{"compound": "an antiparallel bilayer of PtSe2 on ZrS2 in AbC BaC stacking", "system": "sites lettered from the bottom, anions in capitals, strained to a common lattice", "method": "rev-vdW-DF2", "remark": "not checked against measurements", "valence band edge referenced to the upper vacuum level [eV]": -5.817, "conduction band minimum relative to the top vacuum level [eV]": -5.551}
{"compound": "diffusion of the interstitial H along the Σ5 (210)[001] symmetric tilt grain boundary in diamond-cubic Si", "system": "charge +1", "method": "HSE06 hybrid DFT", "remark": "not checked against measurements; no finite-size charge correction", "migration energy along [001] [eV]": 0.67, "migration energy along [1-20] [eV]": 0.77, "lowest-direction migration energy relative to bulk [eV]": 0.17}